DFT results

| Formula | Symmetry | Method | Result |
|---|---|---|---|
| Hf4Cr4Si7 | I4/mmm | DFT-r2SCAN | absolute local spin moment on Cr including SOC 1.83 Bohr magnetons |
| Ba2In17 | R-3m, No. 166 | DFT-r2SCAN | electronic DOS at the Fermi energy 0.42 per eV per atom |
| Pd3Au2Zn2 | R-3m, No. 166 | DFT-r2SCAN | electronic DOS at the Fermi energy 0.28 per eV per atom |
| YNiIr2Al4 | R-3m, No. 166 | DFT-r2SCAN | ρλ product along the least favorable axis 22.6 ×10⁻¹⁶ Ω m² |
| ZrRu2 | P6_3/mmc, No. 194 | DFT-r2SCAN | incompressibility 233 GPa |
| K2CoSnO4 | I-4, No. 82 | r2SCAN+U | Nv at 300 K 4.4e+20 cm^-3; valence-band separation Ev1 − Ev2 within the VBM spin channel 0.23 eV; energy distance to the opposite-spin VBM 0.20 eV |
| Rb2Nb3O5Cl7 | C2/c | DFT-HSE06 | calculated E_gap 3.71 eV |
| Zr3TiSb4 | R3, No. 146 | DFT-r2SCAN | stiffness matrix element C11 188 GPa; stiffness matrix element C12 68.7 GPa; stiffness matrix element C13 74.6 GPa; stiffness matrix element C33 170 GPa; stiffness matrix element C44 66.4 GPa; stiffness matrix element C14 13.0 GPa |